Computed values

Cu-site Mn in orthorhombic SrCuO2 (1 out of 8) was studied in DFT-r2SCAN, where its electronic DOS in a window of about ±0.4 eV centered on the Fermi energy equals 0.158 states/eV per atom and its max. atomic spin moment ms equals 3.341 μ_B.